Computed values

* bare ruthenium(0001), reaction [C8H17S]* + RuO4 → [C8H17S]ORuO3* at a full inhibitor layer of 1-octanethiol (bound by OctSH → C8H17S* + ½ H2; 5.7 per nm²), surface cell area 1.57 nm²: optB88-vdW//r2SCAN+rVV10 (remark: not checked against measurements; other bonds change too) reaction energy (from the separated reactants to the adsorbed products) -2.16 eV
* model native oxide of Cu: Cu2O(100), bridging OH coverage 5.6 per nm², HfCl4 adsorbed on a full inhibitor layer of 3-hexyne (bound by hexyne + H* → C6H11*; 2.8 per nm²), cell footprint 1.43 nm², gas pressure set to 10 Pa: transition-state theory on optB88-vdW//r2SCAN+rVV10 (remark: not checked against measurements; it binds more strongly between the inhibitors; with estimated vibrations) log10 of the equilibrium fractional coverage by the intact molecule, ignoring reactions (250 °C) -3.6
* bare Cu(111), H2O adsorbed on a full inhibitor layer of (dimethylamino)dimethyl(octyl)silane (bound by SiMe2(nOct)(NMe2) → SiC12H28N* + ½ H2; 1.3 per nm²), 1.48 nm² cell: transition-state theory on optB88-vdW//r2SCAN+rVV10 (remark: r2SCAN+rVV10 missed its lab check on layers' densities and losses) Arrhenius activation energy of molecular desorption (250 °C) 0.23 eV, log10 of the rate constant of molecular desorption in s⁻¹ (150 °C) 11.6, log10 of the rate constant of molecular desorption in s⁻¹ (250 °C) 12.2, log10 of the rate constant of molecular desorption in s⁻¹ (350 °C) 12.5, log10 of the rate constant of molecular desorption in s⁻¹ (450 °C) 12.7
* bare tungsten(110), reaction SiH3(NiPr2) → SiH2(NiPr2)* + H* (SiH3(NiPr2) = (diisopropylamino)silane) at a full inhibitor layer of aniline (bound by aniline → C6H6N* + ½ H2; 2.7 per nm²), less one molecule per cell,, surface cell area 1.48 nm²: r2SCAN+rVV10 reacting Si-H distance at the transition state 1.90 Å, reacting Si-W distance at the transition state 2.60 Å, reacting H-W distance at the transition state 2.35 Å
* hydroxylated monoclinic HfO2(-111), with 2.3 terminal OH and 2.3 bridging OH per nm², reaction Ru(tmm)(CO)3 → Ru(tmm)(CO)2* + CO (Ru(tmm)(CO)3 = tricarbonyl(trimethylenemethane)ruthenium), 1.31 nm² cell: HSE06-D3(BJ)//r2SCAN+rVV10 (remark: not checked against measurements) reaction energy (from the separated reactants to the adsorbed products) 0.22 eV, reaction energy (from the separated reactants to the separated products) 0.42 eV, desorption energy of the gaseous product 0.20 eV
* amorphous Ta2O5 with 4.7 OH per nm², carrying the product of O-H* + Ru(EtCp)(dmpd) → O-Ru(EtCp)* + Hdmpd, reaction Ru(EtCp)* + H2 → RuH* + EtCpH, 1.27 nm² cell, gas at 10 Pa: transition-state theory on ωB97M-V//r2SCAN+rVV10 (remark: not checked against measurements; a bond of the adsorbed molecule is much longer than in the gas; a structure isn't fully relaxed; from a constrained structure, not a true saddle; one patch of a glass that a learned potential made; the precursor's own reaction is doubtful; the slab has a lower form; with estimated vibrations) log10 of the net rate per site in s⁻¹, ignoring competing reactions (150 °C) -39.0, log10 of the net rate per site in s⁻¹, ignoring competing reactions (250 °C) -30.1, log10 of the net rate per site in s⁻¹, ignoring competing reactions (350 °C) -24.0, log10 of the net rate per site in s⁻¹, ignoring competing reactions (450 °C) -19.7
* bare Co(0001), reaction C4H10O3P* → C4H10O2P* + O* at a full inhibitor layer of butylphosphonic acid (bound by BuPO3H2 → PC4H10O3* + ½ H2; 5.4 per nm²), 1.47 nm² cell: transition-state theory on rev-vdW-DF2//r2SCAN+rVV10 (remark: r2SCAN+rVV10 missed its lab check on layers' densities and losses; faster ways of decomposing weren't searched; the product can fall back, so it assumes a further step that takes 1 s; the products may lie far above their lowest places; with estimated vibrations) log10 of the net rate per site in s⁻¹, ignoring competing reactions (150 °C) -16.0, log10 of the net rate per site in s⁻¹, ignoring competing reactions (250 °C) -13.0, log10 of the net rate per site in s⁻¹, ignoring competing reactions (350 °C) -10.9, log10 of the net rate per site in s⁻¹, ignoring competing reactions (450 °C) -9.4
* Mo(110), with half a layer of O in threefold hollows (2×1), reaction [C6H6N]* + MoO2Cl2 → Cl* + [C6H6N]MoO2Cl at a full inhibitor layer of aniline (bound by aniline → C6H6N* + ½ H2; 3.9 per nm²), 1.82 nm² cell, gas at 10 Pa: transition-state theory on r2SCAN+rVV10 (remark: not checked against measurements; from a constrained structure, not a true saddle; with estimated vibrations) log10 of the net rate per site in s⁻¹, ignoring competing reactions (250 °C) -11.7, log10 of the net rate per site in s⁻¹, ignoring competing reactions (400 °C) -9.5, log10 of the net rate per site in s⁻¹, ignoring competing reactions (550 °C) -8.0
* bare TiC(100) versus amorphous SiO2 with 4.1 OH per nm², initial uptake of tetrakis(ethylmethylamido)hafnium with no inhibitor, precursor at 10 Pa: transition-state theory on optB88-vdW//r2SCAN+rVV10 (no better than guessing on published processes) (remark: r2SCAN+rVV10 missed its lab check on sticking probabilities; first steps on ideal surfaces, not a film's selectivity; one patch of a glass that a learned potential made; the limits are for a further step that takes 1 s or no time; the slab has a lower form; this approach missed its lab check on selectivity; uptake on SiO2 may be too high; uptake on TiC(100) may be too high) lower limit of log10 of the uptake rate on TiC(100) over that on SiO2 (250 °C) -2.0, lower limit of log10 of the uptake rate on TiC(100) over that on SiO2 (350 °C) -5.1, upper limit of log10 of the uptake rate on TiC(100) over that on SiO2 (250 °C) 0.0, upper limit of log10 of the uptake rate on TiC(100) over that on SiO2 (350 °C) -0.1
* dried amorphous SiO2 surface exposing strained Si sites (free OH density 1.4 nm⁻²), reaction [C6H5N]H* + Ru(EtCp)2 → [C6H5N]Ru(EtCp)* + EtCpH (Ru(EtCp)2 = bis(ethylcyclopentadienyl)ruthenium) at a full inhibitor layer of aniline (bound by aniline → C6H6N* + H*; 1.4 per nm²), less one molecule per cell,, cell footprint 1.45 nm², gas pressure set to 10 Pa: transition-state theory on rev-vdW-DF2//r2SCAN+rVV10 (remark: not checked against measurements; crowded by its periodic images; one patch of a glass that a learned potential made; the slab has a lower form; with estimated vibrations) log10 of the rate constant of the reaction from the adsorbed state in s⁻¹ (250 °C) -16.0
* distorted bare cubic TaN(100) surface, trichloro(cyclopentadienyl)hafnium adsorbed, cell footprint 1.54 nm², gas pressure set to 10 Pa: transition-state theory on rev-vdW-DF2//r2SCAN+rVV10 (remark: not checked against measurements; a structure isn't fully relaxed; its electronic state is in doubt; the ideal slab's distortion is peculiar to this cell) log10 of the equilibrium fractional coverage by the intact molecule, ignoring reactions (250 °C) 0.0
* β-Si3N4(0001) with 6.0 OH and 6.0 NH per nm², carrying the product of O-H* + Ru(cymene)(chd) → O-Ru(cymene)(chd·H)*, reaction Ru(cymene)(chd·H)* + H2 → RuH(cymene)* + chd·H2, 1.50 nm² cell, gas at 10 Pa: transition-state theory on ωB97M-V//r2SCAN+rVV10 (remark: not checked against measurements; a lower path may exist; the saddle may be that of another motion; the slab has a lower form) Arrhenius activation energy of the reaction from the adsorbed state (250 °C) 0.65 eV, log10 of the rate constant of the reaction from the adsorbed state in s⁻¹ (250 °C) 6.9, log10 of the reverse rate constant in s⁻¹ (250 °C) 4.9, log10 of the reaction probability per collision (250 °C) -6.0